formula & space group & case & theory & remark & result \\
\hline
SnAg$_{2}$BeTe$_{4}$ & I$\bar{4}$2m & - & DFT (PBEsol) & without LO-TO splitting & highest-frequency Γ mode without LO–TO splitting 462 1/cm \\
orthorhombic AgAl$_{3}$ & Pmmm & - & DFT (PBEsol) & doubtful & ⟨v$_{F}$⟩ 11.43 10⁵ m/s \\
SrLaAuGa & F-43m & on the lattice of CaLaAuGa & DFT (PBEsol) & without LO-TO splitting & highest-frequency Γ mode without LO–TO splitting 147 1/cm \\
rhombohedral Ga$_{2}$SnI$_{6}$ & R3 & - & rVV10 & - & electron band mass 0.41 mₑ \\